Computed values

substrate-free ZrO2 film with a thickness of 6 cation layers, cut parallel to the (001) plane of the polar Pca21 crystal, bulk polarization along c, both surfaces with 1 NH3 adsorbed apiece per 27 Å² cell, surface polarity assigned as cleaved by HSE06 on r2SCAN+rVV10 geometries (remark: not checked against measurements; the film left that phase as it relaxed, and what it became depends on the search; sensitive to the arrangement of H; the k-mesh can miss a band edge) → IE (positive polar face) 6.18 eV, IP on the negative side of the polarization 6.19 eV, EA (positive polar face) 1.22 eV, depth of the conduction band minimum below the vacuum level of the negative polar face 1.23 eV, calculated bandgap energy (counting any surface states) 4.96 eV
a free-standing (011) film of 8 cation layers cut from polar orthorhombic (Pca21) Hf0.5Zr0.5O2, polar axis c, Hf and Zr in alternate planes, with 3 HCl taken up on each face per 37 Å² cell by r2SCAN+rVV10 (remark: the same calculation in HSE06 missed its lab check; it may have no barrier to the lower form; some molecules are loosely bound and turn easily; sensitive to the arrangement of H; only metastable; the k-mesh can miss a band edge) → ionisation energy from the bulk band edge (polarisation's positive face) 7.77 eV, ionization energy from the bulk VBM at the negative polar surface 9.97 eV
a free-standing (001) film of 12 cation layers cut from polar orthorhombic (Pca21) HfO2, polar axis c, 1×2 cell, with 1 × (O²⁻ added on the positive face and O²⁻ taken off on the negative face) per 52 Å² cell by r2SCAN+rVV10 (remark: the same calculation in HSE06 missed its lab check; the k-mesh can miss a band edge) → ionisation energy from the bulk band edge (polarisation's positive face) 7.79 eV, ionization energy from the bulk VBM at the negative polar surface 7.74 eV